DFT results

## InAl5SbAs5 (P3m1)
M05-2X results
calculated band gap: 3.51 eV

## MgV2O2F8 (C2/m), under 1 GPa
HSE06+D3 results
calculated band gap: 5.46 eV

## C4H10N4O2 (P2_1/c)
r2SCAN+D3(BJ) results
calculated band gap: 4.68 eV

## CrZn (P4/nmm), spins up-down-up-down
LDA results
calculated band gap: 0.00 eV